DFT results

SG4 run on monoclinic NaAlSe2S (No. 8), in the unit cell of NaTlSe2S (remark: doubtful: the gap is so narrow that the bands may be crossed or inverted) finished: calculated smallest direct gap = 0.132 eV
PBEsol run on tetragonal YLuPSbO8 (No. 119), in the unit cell of YLuPAsO8 finished: static dielectric constant = 13.2
HSE12s run on tetragonal TaTiSb (No. 129), in the unit cell of HfTiSb finished: calculated band gap = 0.00 eV
HISS run on omega-phase titanium finished: density of states within about 0.4 eV of the Fermi level = 0.535 states/eV per atom
SCAN run on Ba2GaAl (R3m), +3% biaxial strain in the (0001) plane (remark: doubtful) finished: mean Fermi velocity = 2.522 10⁵ m/s
PBEsol run on cubic cadmium selenide (No. 225) (remark: without LO-TO splitting) finished: highest zone-center phonon frequency = 100 cm⁻¹ [experiment: CdSe (P63mc): zone-centre TO phonon = 170 cm⁻¹]
LDA run on rhombohedral Ga5B3Sb8 (No. 160) finished: density of states within about 0.4 eV of the Fermi level = 0.055 states/eV per atom
r2SCAN+SOC run on trigonal AgCs2GaF6 (No. 164) finished: volume = 20.4 Å³ per atom
PBEsol run on trigonal Ru2AlSi2 (No. 164), in the unit cell of Co2AlSi2 finished: lowest optical phonon at the zone centre (negative if imaginary) = 171.6 cm⁻¹
PBEsol run on tetragonal ScBi2O4Br (No. 123) finished: elastic Debye temperature = 306.0 K
HSE06 run on tetragonal CaGaN (No. 129) (remark: doubtful: it includes the strain energy of another functional's geometry) finished: formation energy = -0.69 eV per atom
PBEsol run on Na2CdGeSeS3 (Cm) finished: volume = 21.5 Å³ per atom